Simulation summary

With HSE06@PBE, we obtain for W-site Mo in orthorhombic tungstia (WO3) in Cmcm (1 in every 8 substituted) a computed largest E_g near the Fermi energy of 2.964 eV and a computed E_gap (HOMO-LUMO) of 2.964 eV. In experiments on undoped WO3 (γ, monoclinic I), the band gap is 2.6 eV (298 K). Calculations on CaMg3H8 in Immm with DFT (PBEsol) yield a G_Hill of 20.83 GPa, a modulus of elasticity (Hill average) of 54.39 GPa, a mixing energy relative to MgH2 and CaH2 in the P42/mnm structure of 12.66 meV/atom, a polycrystalline Poisson's ratio ν (Hill average) of 0.305, a longitudinal wave velocity of the polycrystalline aggregate of 7.060 km s⁻¹ and a transverse wave speed c_T in a polycrystalline solid of 3.737 km s⁻¹. Calculations on the (010) surface of GaAlSe3 in Cm (3.8 Å film) with vdW-DF (remark: doubtful: it includes the strain energy of another functional's geometry) yield a specific surface energy of 0.2 J/m2. Calculations on a (11-20) slab of L11 PtPd in R-3m (5.5-Å-thick slab) with revPBE yield a computed bandgap of 0.0 eV. Calculations on ZrSnGeSiO8 in P-1 with r2SCAN meta-GGA yield a directionally averaged hole effective mass (harmonic mean) of 1.708 mₑ. Calculations on Si substituting for Ga in zinc-blende GaAs in F-43m (1 in 16) with RPBE (remark: doubtful: it includes the strain energy of another functional's geometry) yield a substitution energy of 1.5 eV. With DFT (PBE), we obtain for a neutral vacant Hg site in tetragonal Hg1 Mg6 Sn1 in P4/mmm (relative to the pure elements, supercell of 32 atoms) (remark: doubtful) a formation energy E_f of 1.4 eV. With PW91, we obtain for the (001) surface of rock-salt LiCl in Fm-3m (12.9 Å film) a computed bandgap of 5.9 eV. Experiment gives bulk LiCl (NaCl structure, Fm-3m) a band gap of 9.3 eV.